First-principles data

LAK ΔSCF on r2SCAN geometries gives a Ga atom (neighbours O at 1.89, 1.92 and 1.97 Å; H at 1.55 Å; nearest metal Ga at 3.12 Å; 1.55 Å from the defect) at interstitial H (charge -1; as H on metal; nearest metals Ga at 1.6 Å, Ga at 2.4 Å, Ga at 2.6 Å, Ga at 2.9 Å and Ga at 2.9 Å) in amorphous Ga2O3 (remark: not checked against measurements; a learned potential made the glass; the structure isn't a minimum in HSE06; usually not the lowest form at this charge; without the cell's charged background, about 0.2 eV higher per unit of positive charge) a Ga 2p core-level shift (CLS) from the mean Ga binding energy in the pristine film of -0.27 eV.